DFT results

Formula & System & Functional & Remark & ¹⁷O quadrupolar coupling constant C_Q [MHz] \\
\hline
amorphous InGaZnO$_4$ quenched at 270 K/ps & O atom (bonded to 2 In and 1 Ga; 2.50 Å from the defect) at an O vacancy holding two H (charge +2; as one H on metal and a hydroxyl; the missing O was bonded to 2 In and 2 Ga; nearest metals Ga at 1.8 Å, In at 2.0 Å, Ga at 2.4 Å, In at 2.6 Å and In at 3.7 Å) & LAK on r2SCAN geometries & such values missed their lab check; a learned potential made the glass & 5.45 \\